Task: estimate the MACE-MPA-0 (machine-learned potential) result for MgZn4O8 (space group F-43m, No. 216).
Answer: atomic volume 12 Å^3/atom

Task: estimate the PET-MAD-S 1.6 (machine-learned potential) result for ZrHfSiO6 (space group P2, No. 3) (at 0.5 GPa).
Answer: atomic volume 21 Å^3/atom